Computed values

Formula, Space group, System, Theory, Remark, Electron effective mass [m₀]
monoclinic ZnHgCdTe₃, Cm, -, GLLB-SC, -, 0.05
orthorhombic SnSi₃O₈, Fmm2, pressurized to 1 GPa, DFT-PBE, -, 0.85
CdZnSe2, P3m1, -, PBEsol+D3(BJ)+SOC, -, 0.07
monoclinic Mg₇HgTe₈, Pm, -, DFT-r2SCAN, -, 0.20
orthorhombic Li₂SiO₃, Cmc2₁, -, DFT-PBEsol, -, 0.55
trigonal HgPbS₂, P3m1, at the lattice parameters of PbCdS₂, mBJ, -, 0.31
ZrPtS4, P2/m, -, DFT-PBE, -, 0.46
orthorhombic AlBN₂, Pmm2, -, r2SCAN+D3(BJ), -, 0.47
triclinic W₂CuLi₂O₈, P-1, uniaxial strain ∥ [100]: -3%, revPBE, -, 1.07
cubic TlO₄Cl, F-43m, (110) in-plane biaxial strain of +2.25%, DFT-PBE, doubtful, 0.79
monoclinic Bi₂AgS₃Br, P2₁/m, uniaxial strain ∥ [100]: +2.4%, DFT-PBEsol, -, 0.27
orthorhombic AuLiS₂, Pnnm, -, DFT-PBEsol, -, 0.80
tetragonal Li₃AgH₈N₄, I-4, "+3% biaxial strain parallel to (001), zero out-of-plane strain", revPBE, -, 0.53
Li2AgAl3O6, C2/m, "-2.4% biaxial strain in the (001) plane, other dimensions held", DFT-PBE, -, 0.48
Cu3TaAs2I2, Cmm2, "+1.5% biaxial strain in the (010) plane, other dimensions held", DFT-r2SCAN, -, 1.24
rhombohedral AsAlO₃, R3m, pressurized to 6 GPa, PBEsol+D3(BJ), -, 0.62